Computed values

When a C atom (bonded to 2 H and 2 C; C-C 1.52 Å) of gaseous butanol (BuOH) (isolated molecule) is calculated with CCSD(T) with a fixed core hole on r2SCAN+rVV10 geometries, the core-level C 1s binding-energy shift (relative to C bonded to 4 H in gaseous CH4) is -0.49 eV.

When a C atom (in C8H25HfN4; bonded to 3 H and N; C-N 1.45 Å; one of 6 alike) of reacted Hf(NMe2)4 (turned into C8H25HfN4 (with H from the slab, on Hf and O)) on HfO2(001) (monoclinic, hydroxylated, bridging OH at 7.6 nm⁻²) (surface concentration Γ = 0.95 nm⁻²) is calculated with HSE06 ΔSCF on r2SCAN+rVV10 geometries (remark: not checked against measurements; other products may be lower), the core-level C 1s binding-energy shift (relative to C bonded to 3 H and N in gaseous Hf(NMe2)4, a mean over 8 such atoms) is 0.14 eV.

We ran HSE06 ΔSCF on r2SCAN+rVV10 geometries on a C atom (in C11H24N3Zr; bonded to 3 H and N; C-N 1.47 Å; one of 4 alike) of reacted ZrCp(NMe2)3 (turned into C11H24N3Zr (with H from the slab, on O)) on Si(100)-(2×1), with one OH and one H on each dimer, and every OH on the same side of the row (coverage 0.85 per nm²) (remark: not checked against measurements; the surface is metastable, as it has a lower form; other products may be lower) and found that its core-level C 1s binding-energy shift (relative to C bonded to 3 H and N in gaseous ZrCp(NMe2)3) is -0.39 eV.

When a C atom (in CO; bonded to O, and to 3 Rh of the surface; one of 2 alike) of the adsorbed product of the step Co(C5H5)(CO)* → Co(C5H5)* + CO* (earlier: CoCp(CO)2 dissociates at its bond to CO) on bare Rh(111) surface (surface concentration Γ = 1.01 nm⁻²) is calculated with RPBE ΔSCF on r2SCAN+rVV10 geometries (remark: not checked against measurements; may be in another magnetic state; the product may have lower forms), the core-level C 1s binding-energy shift (relative to C bonded to O and Co in gaseous CoCp(CO)2, after adding the adsorbate-free surface's work function) is -2.35 eV.

When the complex formed by C on the Si site and Al at the Si position in 4H-carborundum [P63mc] (4H polytype, charge -1, on the Si site with 4 C at 1.88 to 1.89 Å, atom: C with 4 C at 1.63 to 1.69 Å, part of the defect) is calculated with r2SCAN ΔSCF (remark: such values missed their lab check), the core-level C 1s binding-energy shift (relative to the mean over C's sites in the perfect crystal) is 2.94 eV, the initial-state part of the C 1s shift (relative to the mean over C's sites in the perfect crystal) is 3.12 eV and the final-state (screening) part of the C 1s shift (relative to the mean over C's sites in the perfect crystal) is -0.18 eV.

We ran r2SCAN ΔSCF on r2SCAN+rVV10 geometries on a C atom (in C2H6N; bonded to 3 H and N; one of 2 alike) of reacted Hf(NMe2)4 (split into C6H17HfN3 (on N and Si), H (on N) and C2H6N (on Si)) on pristine β-Si3N4(10-10) (surface concentration Γ = 0.76 nm⁻²) (remark: not checked against measurements; other products may be lower) and found that its core-level C 1s binding-energy shift (relative to C bonded to 3 H and N in gaseous Hf(NMe2)4, a mean over 8 such atoms) is 0.64 eV, its initial-state part of the C 1s shift (relative to C bonded to 3 H and N in gaseous Hf(NMe2)4, a mean over 8 such atoms) is 1.71 eV and its final-state (screening) part of the C 1s shift (relative to C bonded to 3 H and N in gaseous Hf(NMe2)4, a mean over 8 such atoms) is -1.07 eV.

When a C atom (in a molecule with no bond to the surface; bonded to 3 H and N; one of 4 alike) of intact adsorbed SiMe2(NMe2)2 on hydroxylated α-Al2O3(0001), with 15.3 bridging OH per nm² (coverage 0.73 per nm²) is calculated with r2SCAN ΔSCF on r2SCAN+rVV10 geometries (remark: not checked against measurements), the core-level C 1s binding-energy shift (relative to C bonded to 3 H and N in gaseous SiMe2(NMe2)2) is -0.78 eV, the initial-state part of the C 1s shift (relative to C bonded to 3 H and N in gaseous SiMe2(NMe2)2) is 0.13 eV and the final-state (screening) part of the C 1s shift (relative to C bonded to 3 H and N in gaseous SiMe2(NMe2)2) is -0.91 eV.

When a C atom (in C4F6; bonded to 2 F and C, and to Si of the surface) of reacted hexafluorobutadiene (inserted into a surface Ge-Si bond) on (100) surface of Si0.5Ge0.5 with each dimer capped by OH at silicon and H at germanium, the groups alternating sides along the row (surface concentration Γ = 0.82 nm⁻²) is calculated with PBEsol ΔSCF on r2SCAN+rVV10 geometries (remark: not checked against measurements; one random arrangement of the alloy; other products may be lower), the core-level C 1s binding-energy shift (relative to C bonded to 2 F and C in gaseous C4F6) is -2.93 eV.

We ran PBEsol ΔSCF on r2SCAN+rVV10 geometries on a C atom (in C4CoO4; bonded to O and Co; C-O 1.14 Å, C-Co 1.79 Å; one of 2 alike) of reacted Co2(CO)8 (split into 2 × C4CoO4 (on Co and Si)) on adsorbate-free CoSi2(111) cut to expose an intact Si-Co-Si sandwich layer (surface concentration Γ = 0.91 nm⁻²) (remark: not checked against measurements; other products may be lower) and found that its core-level C 1s binding-energy shift (relative to C bonded to O and Co in gaseous Co2(CO)8, a mean over 6 such atoms, after adding the adsorbate-free surface's work function) is -2.38 eV.

We ran PBEsol ΔSCF on r2SCAN+rVV10 geometries on a C atom (bonded to 3 H and Ga, and to Zr of the surface) of intact adsorbed GaMe3 on clean (-111) face of ZrO2 in the monoclinic phase (surface concentration Γ = 0.75 nm⁻²) (remark: not checked against measurements) and found that its core-level C 1s binding-energy shift (relative to C bonded to 3 H and Ga in gaseous GaMe3) is -1.06 eV.

We ran CCSD(T) with a fixed core hole on r2SCAN+rVV10 geometries on a C atom (bonded to H and 2 C; C-C 1.35 to 1.46 Å; the higher in binding energy of 2 such) of gaseous 1-methylcyclopentadiene (MeCpH) (isolated gas-phase molecule) and found that its core-level C 1s binding-energy shift (relative to C bonded to 4 H in gaseous CH4) is -0.60 eV.

We ran RPBE ΔSCF on r2SCAN+rVV10 geometries on a C atom (bonded to 3 H and C) of intact adsorbed butanal on bare W(110) (coverage 0.88 per nm²) (remark: not checked against measurements; the hole is probably overscreened in this small cell) and found that its core-level C 1s binding-energy shift (relative to C bonded to 3 H and C in gaseous butanal, after adding the adsorbate-free surface's work function) is -0.93 eV.

We ran RPBE ΔSCF on r2SCAN+rVV10 geometries on a C atom (bonded to 3 H and Hf, and to 3 Ru of the surface) of intact adsorbed Hf(MeCp)2Me(OMe) on bare Ru(0001) (coverage 0.63 per nm²) (remark: not checked against measurements; partly dissociated, with a bond stretched by over 18%; at best metastable, as a reacted form is lower) and found that its core-level C 1s binding-energy shift (relative to C bonded to 3 H and Hf in gaseous Hf(MeCp)2Me(OMe), after adding the adsorbate-free surface's work function) is 1.44 eV.

We ran r2SCAN ΔSCF on r2SCAN+rVV10 geometries on a C atom (in C6H18N3Ti; bonded to 3 H and N; one of 6 alike) of the adsorbed product of the step O-H* + Ti(NMe2)4 → O-Ti(NMe2)3* + HNMe2 on hydroxylated hexagonal La2O3(0001), with 10.0 OH per nm² (coverage 0.83 per nm²) (remark: not checked against measurements; one of several forms of this termination; the surface is metastable, as it has a lower form; the product may have lower forms; a little less sure, as it converged slowly) and found that its core-level C 1s binding-energy shift (relative to C bonded to 3 H and N in gaseous Ti(NMe2)4, a mean over 8 such atoms) is -1.53 eV and its final-state (screening) part of the C 1s shift (relative to C bonded to 3 H and N in gaseous Ti(NMe2)4, a mean over 8 such atoms) is -0.91 eV.

When a C atom (in C2H6N; bonded to 3 H and N; one of 2 alike) of the adsorbed product of the step Hf(NMe2)4 → Hf(NMe2)3* + NMe2* on bare Ta(110) surface (surface concentration Γ = 0.81 nm⁻²) is calculated with PBEsol ΔSCF on r2SCAN+rVV10 geometries (remark: not checked against measurements; the product may have lower forms), the core-level C 1s binding-energy shift (relative to C bonded to 3 H and N in gaseous Hf(NMe2)4, a mean over 8 such atoms, after adding the adsorbate-free surface's work function) is -0.62 eV.

When a C atom (in C11H10Co2O5; bonded to O and Co, and to Cu of the surface; C-O 1.17 Å, C-Co 1.84 Å, C-surface Cu 2.05 Å; one of 2 alike) of the adsorbed product of the step CCTBA → CO* + C11H10Co2O5* (CCTBA dissociates at its Co-C bond) on bare Cu(111) (coverage 1.14 per nm²) is calculated with PBEsol ΔSCF on r2SCAN+rVV10 geometries (remark: not checked against measurements; the product may have lower forms), the core-level C 1s binding-energy shift (relative to C bonded to O and Co in gaseous CCTBA, a mean over 6 such atoms, after adding the adsorbate-free surface's work function) is -2.17 eV.

When a C atom (bonded to 3 H and C; one of 3 alike) of intact adsorbed Sc(MeCp)3 on (101)-oriented α-cristobalite SiO2 with a single-silanol surface concentration of 4.9 × 10¹⁴ cm⁻² (surface concentration Γ = 0.61 nm⁻²) is calculated with r2SCAN ΔSCF on r2SCAN+rVV10 geometries (remark: not checked against measurements; partly dissociated, with a bond stretched by over 18%), the core-level C 1s binding-energy shift (relative to C bonded to 3 H and C in gaseous Sc(MeCp)3) is -0.41 eV, the initial-state part of the C 1s shift (relative to C bonded to 3 H and C in gaseous Sc(MeCp)3) is 0.08 eV and the final-state (screening) part of the C 1s shift (relative to C bonded to 3 H and C in gaseous Sc(MeCp)3) is -0.49 eV.

When C on As's site next to Si on Ga's site in zinc-blende GaAs [F-43m] (charge 0, atom: C with 1 Si at 1.90 Å and 3 Ga at 2.10 Å, part of the defect) is calculated with r2SCAN ΔSCF (remark: such values missed their lab check; one k-point can split like atoms by about 0.3 eV), the core-level C 1s binding-energy shift (relative to C on As's site at charge -1) is 0.61 eV, the initial-state part of the C 1s shift (relative to C on As's site at charge -1) is 0.54 eV and the final-state (screening) part of the C 1s shift (relative to C on As's site at charge -1) is 0.07 eV.

When a C atom (bonded to 3 H and C; one of 4 alike) of intact adsorbed Zr(NEtMe)4 on bare Mo(110) surface (surface concentration Γ = 0.65 nm⁻²) is calculated with r2SCAN ΔSCF on r2SCAN+rVV10 geometries (remark: not checked against measurements; a charge-transfer final state, so the main line may lie higher), the core-level C 1s binding-energy shift (relative to C bonded to 3 H and C in gaseous Zr(NEtMe)4, after adding the adsorbate-free surface's work function) is -0.01 eV and the final-state (screening) part of the C 1s shift (relative to C bonded to 3 H and C in gaseous Zr(NEtMe)4, after adding the adsorbate-free surface's work function) is -1.70 eV.

We ran r2SCAN ΔSCF on r2SCAN+rVV10 geometries on a C atom (in C7H12HfNO; bonded to H, 2 C and Hf; one of 5 alike) of the adsorbed product of the step O-Hf(C5H5)(NMe2)2* + H2O → O-Hf(C5H5)(NMe2)(OH)* + HNMe2 (earlier: HfCp(NMe2)3 binds at O-H and loses NMe2 as HNMe2) on amorphous Ta2O5 bearing 4.7 OH groups per square nanometer (surface concentration Γ = 0.79 nm⁻²) (remark: not checked against measurements; one small patch, and a learned potential made the glass; the surface is metastable, as it has a lower form; the product may have lower forms) and found that its core-level C 1s binding-energy shift (relative to C bonded to H, 2 C and Hf in gaseous HfCp(NMe2)3) is -0.48 eV, its initial-state part of the C 1s shift (relative to C bonded to H, 2 C and Hf in gaseous HfCp(NMe2)3) is 0.39 eV and its final-state (screening) part of the C 1s shift (relative to C bonded to H, 2 C and Hf in gaseous HfCp(NMe2)3) is -0.87 eV.

We ran PBEsol ΔSCF on r2SCAN+rVV10 geometries on a C atom (in C5H14NOSn; bonded to H, 2 C and Sn) of the adsorbed product of the step O-Sn(iPr)(NMe2)2* + H2O → O-Sn(iPr)(NMe2)(OH)* + HNMe2 (earlier: Sn(iPr)(NMe2)3 binds at O-H and loses NMe2 as HNMe2) on amorphous InGaZnO4 bearing 6.9 OH groups per square nanometer (surface concentration Γ = 0.86 nm⁻²) (remark: not checked against measurements; one small patch, and a learned potential made the glass; the surface is metastable, as it has a lower form; the product may have lower forms) and found that its core-level C 1s binding-energy shift (relative to C bonded to H, 2 C and Sn in gaseous Sn(iPr)(NMe2)3) is -0.47 eV.

We ran HSE06 ΔSCF on r2SCAN+rVV10 geometries on a C atom (bonded to 3 H and C; C-C 1.48 Å) of intact adsorbed acetylacetone (enol) on hydroxylated anatase TiO2(001) at a terminal OH coverage of 4.7 nm⁻² (surface concentration Γ = 0.78 nm⁻²) (remark: not checked against measurements; the real surface's full reconstruction is left out) and found that its core-level C 1s binding-energy shift (relative to C bonded to 3 H and C in gaseous Hacac, 1.49 Å from its heavy neighbour) is 0.01 eV.

We ran RPBE ΔSCF on r2SCAN+rVV10 geometries on a C atom (bonded to 3 H and N; C-N 1.38 Å; one of 3 alike) of intact adsorbed Al(NMe2)3 on Ir(111) with a quarter monolayer of O adsorbed at fcc hollows in a (2×2) pattern (surface concentration Γ = 0.98 nm⁻²) (remark: not checked against measurements) and found that its core-level C 1s binding-energy shift (relative to C bonded to 3 H and N in gaseous Al(NMe2)3, after adding the adsorbate-free surface's work function) is -0.79 eV.

When a C atom (in C4H10Ga; bonded to 3 H and C; one of 2 alike) of reacted GaEt3 (split into C4H10Ga (on O) and C2H5 (on Zn)) on (0001) face of wurtzite-structure ZnO after hydroxylation, carrying 5.6 OH bridges per nm² (surface concentration Γ = 0.92 nm⁻²) is calculated with PBEsol ΔSCF on r2SCAN+rVV10 geometries (remark: not checked against measurements; the slab has an unscreened polarization field; other products may be lower), the core-level C 1s binding-energy shift (relative to C bonded to 3 H and C in gaseous GaEt3) is -2.30 eV.

When a C atom (in C5H5; bonded to H and 2 C; one of 2 alike) of the adsorbed product of the step RuCp2 → Ru(C5H5)* + C5H5* on Pt(111), with a quarter layer of O in fcc hollows (2×2) (coverage 0.94 per nm²) is calculated with r2SCAN ΔSCF on r2SCAN+rVV10 geometries (remark: not checked against measurements; the program warned about the relaxation's electronic state; the product may have lower forms), the core-level C 1s binding-energy shift (relative to C bonded to H, 2 C and Ru in gaseous RuCp2, after adding the adsorbate-free surface's work function) is -0.76 eV, the initial-state part of the C 1s shift (relative to C bonded to H, 2 C and Ru in gaseous RuCp2, after adding the adsorbate-free surface's work function) is 1.62 eV and the final-state (screening) part of the C 1s shift (relative to C bonded to H, 2 C and Ru in gaseous RuCp2, after adding the adsorbate-free surface's work function) is -2.38 eV.

When a C atom (bonded to 1 C at 1.56 Å and 3 Si at 1.90 to 1.95 Å; bonded to the added C; 1.1 Å into the 4H-SiC from the interface) at interstitial C (charge -1; spin moment 1 μB; 0.9 Å into the 4H-SiC from the interface) in a stack of SiO2 film on (1-100)-oriented 4H-SiC is calculated with r2SCAN ΔSCF on HSE06 geometries (remark: atoms' shifts narrowly missed their lab check; one small model of the interface; the mean of any spin-split line; includes a wider rearrangement of the stack; atoms move off their sites), the core-level C 1s binding-energy shift (relative to the same atom without the defect) is 0.19 eV.

When a C atom (bonded to 2 H and 2 C) of intact adsorbed EtCOOH on clean (100) surface of germanium with p(2×2) ordering of buckled dimers (surface concentration Γ = 0.78 nm⁻²) is calculated with HSE06 ΔSCF on r2SCAN+rVV10 geometries (remark: not checked against measurements; less sure, as electrons probably drifted into a level that the hole pulls down), the core-level C 1s binding-energy shift (relative to C bonded to 2 H and 2 C in gaseous EtCOOH) is -0.51 eV.

When a C atom (in C5H7O2; bonded to O and 2 C; one of 2 alike) of reacted acetylacetone (enol) (split into C5H7O2 (on Y) and H (on O)) on hydroxylated bixbyite Y2O3(111), with 3.1 bridging OH per nm² (coverage 0.52 per nm²) is calculated with PBEsol ΔSCF on r2SCAN+rVV10 geometries (remark: not checked against measurements; other products may be lower; less sure, as electrons probably drifted into a level that the hole pulls down), the core-level C 1s binding-energy shift (relative to C bonded to O and 2 C in gaseous Hacac, C-O 1.25 Å, C-C 1.43 to 1.50 Å) is -1.74 eV.

When a C atom (in C2H5Zn; bonded to 3 H and C) of the adsorbed product of the step ZnEt2 → ZnEt* + Et* on bare Ag(111) surface (surface concentration Γ = 0.87 nm⁻²) is calculated with r2SCAN ΔSCF on r2SCAN+rVV10 geometries (remark: not checked against measurements; the product may have lower forms; a charge-transfer final state, so the main line may lie higher), the core-level C 1s binding-energy shift (relative to C bonded to 3 H and C in gaseous ZnEt2, after adding the adsorbate-free surface's work function) is -1.47 eV and the final-state (screening) part of the C 1s shift (relative to C bonded to 3 H and C in gaseous ZnEt2, after adding the adsorbate-free surface's work function) is -1.80 eV.

We ran r2SCAN ΔSCF on r2SCAN+rVV10 geometries on a C atom (in CH3O3S; bonded to 3 H and S) of reacted MeSO3H (split into CH3O3S (on Cu) and H (on O)) on clean (111) surface of Cu2O (surface concentration Γ = 0.81 nm⁻²) (remark: not checked against measurements; another termination may be more stable; the surface is metastable, as it has a lower form; includes a rearrangement of the slab; other products may be lower; less sure, as electrons probably drifted into a level that the hole pulls down) and found that its core-level C 1s binding-energy shift (relative to C bonded to 3 H and S in gaseous MeSO3H) is -1.21 eV and its final-state (screening) part of the C 1s shift (relative to C bonded to 3 H and S in gaseous MeSO3H) is -1.30 eV.

We ran CCSD(T) with a fixed core hole on r2SCAN+rVV10 geometries on a C atom (bonded to 3 H and C) of gaseous ethylamine (EtNH2) (isolated molecule) and found that its core-level C 1s binding-energy shift (relative to C bonded to 4 H in gaseous CH4) is -0.25 eV.

We ran PBEsol ΔSCF on r2SCAN+rVV10 geometries on a C atom (bonded to 3 H and C; C-C 1.55 Å) of intact adsorbed ZnEt2 on AlN(0001) with 3/4 ML of F (1 ML = one per top-layer Al atom) (surface concentration Γ = 1.00 nm⁻²) (remark: not checked against measurements; the slab has an unscreened polarization field; at best metastable, as a reacted form is lower; a bond of the surface opens) and found that its core-level C 1s binding-energy shift (relative to C bonded to 3 H and C in gaseous ZnEt2) is 0.99 eV.